Computed values

- cubic Y2O3 (Ia-3), interstitial B, in the lowest form on its migration path: DFT-r2SCAN (remark: a rival form or path lies close; not checked against measurements) lowest principal value of the elastic dipole tensor for q = +3, EF = E_VBM (positive = expansive) 7.8 eV, middle eigenvalue of the elastic dipole tensor, charge state +3, EF at the valence band maximum (positive for lattice expansion) 11.4 eV, largest principal value of the elastic dipole tensor in charge state +3 with the Fermi level at the VBM (positive for lattice expansion) 14.1 eV
- the gas-phase dissociative ionization e⁻ + WFCl5 → WFCl4 + Cl⁺ + 2 e⁻: B2GP-PLYP-D3(BJ)//ωB97X-D3(BJ) (remark: not checked against measurements) thermochemical reaction threshold ΔE(0 K) 15.29 eV
- AlEt3 adsorbed on a free monolayer of MoS2, molecularly adsorbed at 0.72 per nm²: HSE06-D3//r2SCAN+rVV10 (remark: not checked against measurements; counts from the monomer, though the vapour can be largely dimers) adsorption energy E_ads (negative = exothermic) -1.07 eV
- amorphous 1:3:2 indium-gallium-zinc oxide, O atom (bonded to 3 Ga; 2.53 Å from the defect) at interstitial H (charge -1; as a hydroxyl; nearest metals Zn at 2.3 Å, Ga at 2.4 Å, Ga at 2.4 Å, In at 2.8 Å and In at 3.2 Å): DFT-r2SCAN (remark: such values missed their lab check; a learned potential made the glass; metals trap two of the electrons, and in HSE06 such forms are almost never as stable as charge +1; includes a lasting rearrangement of the glass) ¹⁷O quadrupolar coupling constant C_Q 4.03 MHz, quadrupole asymmetry parameter η 0.77
- an interstitial O2 molecule in amorphous InGaZnO4 of low density (5.24 g/cm³), at a site beside a void where it rests at charge 0 as a triplet O2 molecule, with O bonded to no metal, and O bonded to no metal: HISS (remark: a learned potential made the glass; not checked against measurements, and a related check on crystals missed; one site in one model; includes a lasting rearrangement of the glass) charge-state transition level (0/2-) under the CBM 0.68 eV, charge-state transition level (0/-) under the CBM 0.89 eV, charge-state transition level (-/2-) under the CBM 0.46 eV
- bare Co(0001), reaction MoCl5 → MoCl4* + Cl* at a full inhibitor layer of acetic acid (bound by AcOH → C2H3O2* + ½ H2; 6.8 per nm²), 1.47 nm² cell, gas at 10 Pa: transition-state theory on r2SCAN+rVV10 (remark: not checked against measurements; a product has no bond to the surface, and might desorb; each molecule is taken to wait as the bound ion; from a constrained structure, not a true saddle; the adsorbed precursor is ionized, so this holds only at about one per cell; the inhibitors move aside, over an unknown barrier; the product can fall back, so it assumes a further step that takes 1 s; with estimated vibrations) log10(net TOF / s⁻¹) at 250 °C, without competing reactions -4.3, log10(net TOF / s⁻¹) at 400 °C, without competing reactions -4.1, log10(net TOF / s⁻¹) at 550 °C, without competing reactions -5.8
- a 5-atom Pd cluster on bare TiN(111), ending in Ti, lowest form found, unreacted with the surface: RPBE (remark: the same calculation in r2SCAN+rVV10 missed its lab check; a larger cell may hold a lower, longer shape; the program warned about an electronic state; the slab's magnetism may be an artefact) −E_form per atom of the adsorbed cluster, relative to isolated adatoms (positive = stable) 0.11 eV, detachment energy of one atom to an isolated adatom 0.14 eV
- surface dissociation step AlHF₂* + * → AlF₂* + H* on Al/Rh-terminated RhAl(110): harmonic transition-state theory on RPBE//rev-vdW-DF2 log₁₀ of the forward rate constant kf (s⁻¹) at 200 °C 13.0, log₁₀ of the forward rate constant kf (s⁻¹) at 300 °C 13.1, log₁₀ of the forward rate constant kf (s⁻¹) at 400 °C 13.1, log10 of the backward rate constant in site⁻¹ s⁻¹ at 300 °C and unit coverages 12.8, log10 of the reactive sticking coefficient at 300 °C 0.0
- polar orthorhombic (Pca21) HfO2 with Al on 12.5% of the cation sites and Ta on 12.5% of the cation sites, stress-free, one quasi-random Hf24Al4Ta4O64 cell, uniform polarization reversal through the tetragonal structure: DFT-PBEsol (remark: not checked against measurements; the tetragonal structure is no minimum here, so the path may pass by others) polarisation switching barrier 35.3 meV per formula unit, end-point energy difference of the switching path (final minus initial) at fixed dopant arrangement -8.9 meV per formula unit, spontaneous polarization Ps (half the switched charge along c) 37.1 μC/cm2
- gas-phase dissociation SiH2(NEtMe)⁺ → SiH2 + NEtMe⁺ (rearranged): ωB97M-V//ωB97X-D3(BJ) (remark: not checked against measurements) ΔE of dissociation at 0 K 1.89 eV
- a free-standing (111) film of 5 cation layers cut from polar orthorhombic (Pca21) Hf0.5Zr0.5O2, polar axis c, Hf and Zr in alternate planes, bare: r2SCAN+rVV10 (remark: the same calculation in HSE06 missed its lab check; the k-mesh can miss a band edge) E_vac − E_VBM(bulk) at the positive polar surface 6.35 eV, IP (bulk VBM, P⁻ surface) 8.26 eV
- an isolated pair of neutral Sr and Re atoms, lowest electronic state found, positive if the Re end is positive: scalar-relativistic r2SCAN μ(R = 1.4 Å) -0.50 D, μ(R = 1.5 Å) -1.06 D, μ(R = 1.6 Å) -1.74 D, μ(R = 1.8 Å) -3.32 D, μ(R = 2 Å) -5.80 D, μ(R = 2.2 Å) -5.98 D